DFT results

formula  symmetry  system  method  result
Cs5KTi2O7  P-1, triclinic  -  Boltzmann equation in r2SCAN  mean relative spectral width of the phonon modes at 300 K from Boltzmann transport theory at the r²SCAN level 8.37 %
Ru$_2$Ir$_2$BeSi$_2$  Pnma  -  r²SCAN  ρ 12.51 g cm⁻³; cohesive energy of the solid 6.30 eV/atom; DOS at E$_F$ 0.478 per eV per atom
Hf$_4$Zr$_6$Rh$_9$AuSn$_2$Bi$_8$  P$\bar{4}$  temperature: 900, bands: hse06, carriers: electrons, doping: 19  perturbation theory (r2SCAN)  high-frequency dielectric constant ε$_∞$ used in the AMSET calculation 18.0
Cu$_2$ZnAl  P4/mmm  -  r²SCAN  modulus of rigidity 50 GPa; modulus of elasticity in tension 133 GPa
CdGaSbS  Pmn2$_1$  -  r²SCAN  bulk modulus B 55 GPa
K$_2$PrSbS$_4$  P$\bar{1}$  -  at 0 K, the Pockels tensor  largest clamped electro-optic coefficient 0.00 pm/V; clamped n³r/ε in the optimal direction (ε parallel to the applied field) 0.00 pm/V; maximum n³r (clamped) 0.00 pm/V
Ag$_3$GeF$_7$  Cm  -  PBEsol, with HSE06's band energies  acoustic phonon contribution to electron resistivity (to the nearest 5%) 10 %; τ$_m$ (electrons) 5 fs; electron mobility along the highest-mobility axis (full matrix elements) 17 cm2/V·s; magnitude of the Seebeck coefficient at an electron concentration of 10¹⁸ cm⁻³ in that model 410 μV K⁻¹; HSE06 electron DOS effective mass 0.58 m0; percentage of hole resistivity due to acoustic phonon scattering (rounded to the nearest 5%) 10 %
Pd$_6$Zn$_7$  Immm  spin-orbit: if heavy  phonons alone in r2SCAN, at 300 K  ρ$_{ph}$(300 K) from r2SCAN with any SOC correction 5.88 μΩ·cm; r2SCAN electron mean free path at 300 K, including any spin-orbit correction 22.7 nm